Computed values

Within r2SCAN meta-GGA, a Zn atom (bonded to 4 O at 1.90 to 2.16 Å) in underdense amorphous InGaZnO4 of density 5.53 g/cm³ (defect-free, melt-quenched sample 7) (remark: such values missed their lab check; a learned potential made the glass) is found to have a ⁶⁷Zn quadrupolar coupling constant C_Q of 31.7 MHz and an electric-field-gradient (EFG) asymmetry η of 0.50.